Simulation summary

Crystal, Space group, System, Method, Quadrupole coupling eQVzz/h of ¹⁷O [MHz], Net spin on the atom (in its Voronoi cell) [electrons]
monoclinic ZrO2, P21/c, "Hf–Ti complex (Hf_Zr–Ti_Zr), charge -1, spin 1/2, about C1 symmetry, nucleus: O with 2 Zr at 2.04 to 2.06 Å and 1 Ti at 2.06 Å, 2.06 Å from the atom with the most spin", r2SCAN on HSE06 geometries, -0.55, -0.003